Simulation summary

Calculations on a Ta dopant on a Hf site in polar orthorhombic hafnium(IV) oxide (space group Pca21, orthorhombic) (spin magnetic moments of 1 and 0 μB in charge states -4 and -5, respectively) with HISS (remark: an unsure charge correction; such values missed their lab check) yield a vertical photoionization energy (electron release from charge -5) of 1.27 eV and a vertical emission energy if radiative (hole capture at charge -5) of 5.69 eV.